Simulation summary

Crystal	Symmetry	Case	Theory	Average outward displacement of the defect's nearest neighbors [angstrom]	Maximum change in position of a host atom [angstrom]
Ta3Nb3AsP5	P1	neutral Nb-on-P antisite (site 2 of 5), 48-atom cell	r2SCAN	0.133	0.246
ZnGa4GeN6	Cm	neutral Ge-on-N antisite (site 3 of 4), 36-atom cell	r2SCAN	0.296	0.411